## YInSTe (R3m)
PBEsol results
single-crystal elastic constant C13: 24.66 GPa
single-crystal elastic constant C33: 41.84 GPa
single-crystal elastic constant C44: 17.44 GPa
VRH Poisson's ratio: 0.288
aggregate compressional wave velocity VP: 3.259 km s⁻¹
transverse acoustic velocity vT in polycrystalline form: 1.777 km s⁻¹